r2SCAN+rVV10 predicts that Ba₂Pd₃InSb₄ (P4̄m2) has an unscreened Drude plasma energy of 3.02 eV, a lowest of the three principal unscreened plasma energies of 1.78 eV, an energy of the lowest-lying plasmon of 11.90 eV, a solar energy absorption of an opaque layer of 48 %, a visible transmittance T_vis at a film thickness of 10 nm of 37 % and a width of the hyperbolic frequency range of 0.00 eV. r²SCAN predicts that Y3PdCu2 (Cmmm) has an unscreened Drude plasma energy of 4.89 eV, a lowest of the three principal unscreened plasma energies of 4.40 eV, an energy of the lowest-lying plasmon of 11.67 eV, a localised surface plasmon Q factor (−ε1/ε2) for 633 nm light of 0.47, a solar energy absorption of an opaque layer of 39 % and a visible transmittance T_vis at a film thickness of 10 nm of 50 %. r2SCAN+rVV10 predicts that Sr₃Sc₂Bi₄ (C2/m) has an unscreened Drude plasma energy of 1.39 eV, a lowest of the three principal unscreened plasma energies of 0.56 eV, an energy of the lowest-lying plasmon of 12.40 eV, a solar energy absorption of an opaque layer of 64 %, a visible transmittance T_vis at a film thickness of 10 nm of 39 % and a width of the hyperbolic frequency range of 0.11 eV. r²SCAN gives La₂Cu₄ZnSi₃ (P4̄m2) an unscreened Drude plasma energy of 4.52 eV, a lowest of the three principal unscreened plasma energies of 3.85 eV, an energy of the lowest-lying plasmon of 14.38 eV, a solar energy absorption of an opaque layer of 43 %, a visible transmittance T_vis at a film thickness of 10 nm of 32 % and a width of the hyperbolic frequency range of 0.00 eV. r²SCAN gives Bi5Sb2O12 (C2/m) an unscreened Drude plasma energy of 1.69 eV, a lowest of the three principal unscreened plasma energies of 0.86 eV, an energy of the lowest-lying plasmon of 1.16 eV, an interband absorption edge of 0.60 eV, a spectral width of the transmission window above the plasmon of 0.00 eV and a solar energy absorption of an opaque layer of 81 %. r²SCAN predicts that Sc4NiPd2Zn (R-3m) has an unscreened Drude plasma energy of 5.20 eV, a lowest of the three principal unscreened plasma energies of 5.01 eV, an energy of the lowest-lying plasmon of 12.51 eV, a localised surface plasmon Q factor (−ε1/ε2) for 633 nm light of 0.37, a solar energy absorption of an opaque layer of 40 % and a visible transmittance T_vis at a film thickness of 10 nm of 51 %. r²SCAN predicts that RhPdAgSn (F-43m) has an unscreened Drude plasma energy of 6.02 eV, a localised surface plasmon Q factor (−ε1/ε2) for 633 nm light of 0.25, a solar energy absorption of an opaque layer of 40 %, a visible transmittance T_vis at a film thickness of 10 nm of 35 % and an average imaginary part of the interband relative permittivity (800–2500 nm) of 17. r²SCAN predicts that NiCu₂Zn₆ (P3̄m1) has an unscreened Drude plasma energy of 7.57 eV, a lowest of the three principal unscreened plasma energies of 6.86 eV, an energy of the lowest-lying plasmon of 13.08 eV, a localised surface plasmon Q factor (−ε1/ε2) for 633 nm light of 0.24, a solar energy absorption of an opaque layer of 27 % and a visible transmittance T_vis at a film thickness of 10 nm of 20 %.